Crystal  Case  Theory  Remark  Result
MoOI₂(a) → MoI₂(a) + O(a) on the Mo(110) facet  -  harmonic transition-state theory on r2SCAN+rVV10//rev-vdW-DF2  the same calculation in rev-vdW-DF2 missed its lab check on barriers; the saddle has no imaginary mode on a rigid slab  log10(k_1/s⁻¹), forward step, T = 200 °C 11.1; log10(k_1/s⁻¹), forward step, T = 300 °C 11.4; log10(k_1/s⁻¹), forward step, T = 400 °C 11.5
the reaction Rh(CH2CHCCH2)(Cp)* → Rh(Cp)* + CH2CHCCH2* on Rh(111)  -  harmonic transition-state theory on r2SCAN+rVV10//rev-vdW-DF2  the same calculation in rev-vdW-DF2 missed its lab check on barriers; the slab's lower magnetic state isn't used  log10(k_1/s⁻¹), forward step, T = 200 °C 11.9; log10(k_1/s⁻¹), forward step, T = 300 °C 12.1; log10(k_1/s⁻¹), forward step, T = 400 °C 12.2; log10(k_rev/s⁻¹) at 300 °C, per site at unit coverages 11.3
CH₃O* dissociation to HCHO* + H* on the CoSi₂(110) surface exposing both Co and Si  -  harmonic transition-state theory on r2SCAN+rVV10//rev-vdW-DF2  the same calculation in rev-vdW-DF2 missed its lab check on barriers; the barrier may be too low, as DFT didn't follow the whole path  log10(k_1/s⁻¹), forward step, T = 200 °C -0.3; log10(k_1/s⁻¹), forward step, T = 300 °C 1.8; log10(k_1/s⁻¹), forward step, T = 400 °C 3.3; log10(k_rev/s⁻¹) at 300 °C, per site at unit coverages 3.5
CH₃C(C)CHC(C)CH₃(ads) → CH₃C(C)CH(ads) + CH₃CC(ads) on O-covered Ru(0001), initial O coverage 9.8 atoms nm⁻²  slab cell with a surface area of 1.02 nm²  harmonic transition-state theory on RPBE//rev-vdW-DF2  the barrier may be too high, as the path starts above the reactants' lowest state  log10(k_1/s⁻¹), forward step, T = 200 °C -18.8; log10(k_1/s⁻¹), forward step, T = 300 °C -13.3; log10(k_1/s⁻¹), forward step, T = 400 °C -9.5; log10(k_rev/s⁻¹) at 300 °C, per site at unit coverages -0.7
reaction AlH(N(CH3)2)* → Al(N(CH3)2)* + H* on Al-terminated θ-CuAl2(001)  -  harmonic transition-state theory on optB88-vdW//rev-vdW-DF2  the same calculation in rev-vdW-DF2 missed its lab check on barriers  log10(k_1/s⁻¹), forward step, T = 200 °C 3.9; log10(k_1/s⁻¹), forward step, T = 300 °C 5.5; log10(k_1/s⁻¹), forward step, T = 400 °C 6.6; log10(k_rev/s⁻¹) at 300 °C, per site at unit coverages 9.8
HCO(a) → CO(a) + H(a) on the Ir(211) facet  -  harmonic transition-state theory on RPBE//rev-vdW-DF2  the saddle is mainly another motion than the bond's breaking  log10(k_1/s⁻¹), forward step, T = 200 °C 9.7; log10(k_1/s⁻¹), forward step, T = 300 °C 10.5; log10(k_1/s⁻¹), forward step, T = 400 °C 11.0; log10(k_rev/s⁻¹) at 300 °C, per site at unit coverages -2.2
decomposition AlF₃* → AlF₂* + F* over Al-terminated γ-TiAl(110)  -  harmonic transition-state theory on rev-vdW-DF2  this method missed its lab check on barriers  log10(k_1/s⁻¹), forward step, T = 200 °C 5.8; log10(k_1/s⁻¹), forward step, T = 300 °C 7.1; log10(k_1/s⁻¹), forward step, T = 400 °C 8.0; log10(k_rev/s⁻¹) at 300 °C, per site at unit coverages 10.9; log10 of the reaction probability per incident gas molecule at 300 °C 0.0
surface reaction IrCl(CO)₃* → Ir(CO)₃* + Cl* on the Si-terminated IrSi(011) surface (axes b < a < c)  -  harmonic transition-state theory on r2SCAN+rVV10//rev-vdW-DF2  the same calculation in rev-vdW-DF2 missed its lab check on barriers; it probably has a faster way to split  log10(k_1/s⁻¹), forward step, T = 200 °C 8.6; log10(k_1/s⁻¹), forward step, T = 300 °C 9.1; log10(k_1/s⁻¹), forward step, T = 400 °C 9.4; log10(k_rev/s⁻¹) at 300 °C, per site at unit coverages 0.9; log10 of the reaction probability per incident gas molecule at 300 °C 0.0